We ran LDA on SnSiO₄ (Cmmm, orthorhombic) (remark: doubtful: it includes the strain energy of another functional's geometry) and found that its ΔEf is -2.41 eV atom⁻¹. We ran PET-OMAD-S (machine-learned potential) on In₃GaAl₄P₆As₂ (Cm, monoclinic) and found that its ΔEf is -0.37 eV atom⁻¹. We ran PBE on indium aluminum antimonide (In₃Al₂Sb₅) (Imm2, orthorhombic) and found that its ΔEf is -0.13 eV atom⁻¹. We ran r²SCAN on W₂MoGeSi₅ (Cm, monoclinic) and found that its ΔEf is -0.28 eV atom⁻¹. We ran r²SCAN on In2AlP3 (P-3m1) (remark: doubtful: it includes the strain energy of another functional's geometry) and found that its ΔEf is -0.16 eV atom⁻¹. When indium gallium aluminum arsenide (In₂Ga₂AlAs₅) (R3m, rhombohedral) is calculated with LDA (remark: doubtful: it includes the strain energy of another functional's geometry), the ΔEf is -0.28 eV atom⁻¹. In experiments on Si3N4 (P31c), the formation enthalpy is -828.9 kJ/mol (α). When alpha-Si3N4 (P31c) is calculated with r2SCAN+D4 (remark: doubtful: it includes the strain energy of another functional's geometry), the ΔEf is -1.38 eV atom⁻¹. We ran r²SCAN on rubidium tin oxide (Rb₂Sn₂O₃) (R3̄m, rhombohedral) and found that its ΔEf is -1.61 eV atom⁻¹. We ran PET-OMat-S (machine-learned potential) on MoPt2-type VNi₂ and found that its ΔEf is -0.23 eV atom⁻¹. We ran AM05 on gallium aluminum oxide (GaAlO₃) (Cm, monoclinic) and found that its ΔEf is -2.39 eV atom⁻¹. When a sheet of Cr2AsPS8 is calculated with r²SCAN, the ΔEf is -0.52 eV atom⁻¹. When an isolated sheet of In₂Sb₂Te₃Se₃ is calculated with LDA (remark: doubtful: it includes the strain energy of another functional's geometry), the ΔEf is -0.18 eV atom⁻¹.